Q: What does PET-OMat-S (machine-learned potential) give for a (100)-oriented surface of Pd$_{2}$GeSi [Pmn2$_{1}$] (t$_{film}$ = 7.0 Å)?
A: The surface formation energy is 1.06 J/m2.

Q: What does GGA-PBEsol give for an isolated sheet of Al$_{2}$PBr?
A: The lattice parameter along the a axis is 3.504 Å, the b-axis length is 4.954 Å, the mean distance to the closest neighbouring atom is 2.465 Å, the vertical distance between the top and bottom atoms is 8.745 Å and the mean Al–neighbor distance (4 nearest neighbors) is 2.487 Å.

Q: What does GGA-PBE give for a (11-20)-oriented surface of NaYF$_{4}$ [R-3m] (t$_{film}$ = 3.8 Å) (remark: doubtful: it includes the strain energy of another functional's geometry)?
A: The surface formation energy is 0.34 J/m2.

Task: estimate the PBE+D3(BJ) result for a neutral Ga-on-N antisite in GaAlNAs [P3m1] (36-atom cell).
Answer: density of states within about 0.4 eV of the Fermi energy 0.202 states/eV per atom

Q: What does r²SCAN give for a neutral N monovacancy ($\mathrm{V_{N}}$) (next to 1 Ge and 2 Si) in Ge$_{3}$Si$_{3}$N$_{8}$ [R3] (supercell size: 28 atoms)?
A: The total spin moment m$_{s}$ of the cell is 1 Bohr magnetons and the maximum local spin moment is 0.214 Bohr magnetons.

Task: estimate the r2SCAN+SOC result for Hf$_{4}$Zr$_{2}$TiIrSi$_{8}$ [Pm].
Answer: density of states within about 0.4 eV of the Fermi energy 0.380 states/eV per atom

Q: What does PET-OMAD-S (machine-learned potential) give for NbW$_{3}$Se$_{8}$ [Pm] (remark: doubtful: it includes the strain energy of another functional's geometry)?
A: The E$_{f}$ is -0.55 eV/atom.

Task: estimate the SevenNet-l3i5+D3(BJ) (machine-learned potential) result for YOI [P4/nmm].
Answer: average volume per atom 23.4 Å3/atom

Task: estimate the GGA-PBE result for Mn on the Mo site ($\mathrm{Mn_{Mo}}$) in MoGeSi [I4mm] (sublattice concentration 1/9).
Answer: ΔE$_{sub}$ 1.00 eV

Task: estimate the GGA-PBEsol result for a (10-10)-oriented surface of HfSi [P6$_{3}$/mmc] (t$_{film}$ = 15.9 Å).
Answer: mean distance to the closest neighbouring atom 2.669 Å, slab thickness between the outermost nuclei 14.68 Å and shortest interatomic distance d$_{min}$ 2.638 Å

Task: estimate the DFT-LDA result for ScInAl$_{2}$N$_{4}$ [Pm] (remark: doubtful).
Answer: harmonic mean of the directional hole effective masses 1.323 m_0

Q: What does vdW-DF-cx give for a neutral As-on-In antisite defect ($\mathrm{As_{In}}$) (next to 3 As and 1 Sb) in In$_{2}$Ga$_{2}$SbAs$_{3}$ [R3m] (32-atom supercell, elemental reference states) (remark: doubtful: it includes the strain energy of another functional's geometry)?
A: The defect formation enthalpy ΔH$_{f}$ is 1.48 eV.

Task: estimate the GGA-PBEsol result for a (100)-oriented surface of Pb$_{5}$S$_{2}$Se$_{3}$ [I4/mmm] (t$_{film}$ = 4.3 Å).
Answer: mean distance to the closest neighbouring atom 2.769 Å, slab thickness between the outermost nuclei 2.414 Å and shortest interatomic distance d$_{min}$ 2.708 Å

Q: What does PBE+D3(BJ) give for MoSSe [P-6m2]?
A: The lattice parameter along the a axis is 3.211 Å and the c-axis length is 12.41 Å.

Q: What does PBE+D3(BJ) give for an isolated sheet of NbSn$_{2}$Se$_{6}$ [C2/m] (1-layer)?
A: The energy of cleavage is 0.42 J/m2.

Task: estimate the GGA-PBE result for the (0001) surface of W3Mo [R-3m] (3.7 Å film).
Answer: mean distance to the closest neighbouring atom 2.475 Å, slab thickness between the outermost nuclei 2.269 Å and shortest interatomic distance d$_{min}$ 2.249 Å